Calculated properties

Within LDA, Mo₂Co in #225 (remark: not the ground state; doubtful) is found to have a maximum atom-resolved spin moment of 0.000 μB. Ga₃P₂As in #156 ([112̄0], [0001] shear strain component = +4.5%) was studied in HSE06@PBE, where its calculated band-gap energy equals 1.75 eV. ScAlO3 in R3c (+3% biaxial strain in the (0001) plane, other dimensions held) was studied in GGA-PBEsol, where its total (electronic + ionic) dielectric constant equals 18.6. AlRuO₃ in #221 was studied in GGA-PBE (remark: not the ground state), where its calculated band-gap energy equals 0.00 eV. 2H-CuAlO₂ was studied in optB88-vdW, where its calculated band-gap energy equals 1.96 eV. Within PET-OMat-S (machine-learned potential), ordered Mg₀.₅Zn₀.₅Se in #8 (under uniaxial strain of -2.4% in the [001] direction) is found to have a strain energy of 2.542 meV/atom and a uniaxial normal stress (compression negative) of -1.310 GPa. Within PBE+D3(BJ), CdSn3O4 in P4mm (remark: doubtful: the cell is unstable against strain in DFT) is found to have a stiffness matrix element C11 of 70.79 GPa, a stiffness matrix element C12 of 69.83 GPa, a stiffness matrix element C13 of 15.77 GPa, a stiffness matrix element C33 of 30.01 GPa and a stiffness matrix element C44 of -63.96 GPa. ordered In₀.₅Al₀.₅Sb in #8 ([010] axis strained by +2%, remaining dimensions unchanged) was studied in GGA-PBEsol, where its N(E) within ~0.4 eV of EF equals 0.537 states/eV per atom, its strain energy equals 2.698 meV/atom and its uniaxial normal stress (compression negative) equals 1.608 GPa. YScInN₃ in #156 (under uniaxial strain of -2% in the [0001] direction) was studied in LDA, where its mh* (harmonic average over directions) equals 0.562 m_0. LuCuSn in #186 ((101̄0) plane strained biaxially by +0.8%) was studied in PET-OMAD-S (machine-learned potential), where its strain energy equals 1.076 meV/atom and its mean in-plane stress σ∥ (positive = tensile) equals 1.075 GPa. antifluorite Li₂Te in #225 was studied in PBE+D3(BJ), where its mh* (harmonic average over directions) equals 0.446 m_0, its arithmetic mean of the Voigt and Reuss shear moduli equals 19.92 GPa, its aggregate Young's modulus Y (VRH) equals 48.96 GPa, its stiffness matrix element C11 equals 51.15 GPa and its stiffness matrix element C12 equals 19.56 GPa. Hf4S5Te3 in Pm (-1.5% uniaxial strain along [010]) was studied in PBE+D3(BJ), where its volume per atom equals 24.4 Å³/atom.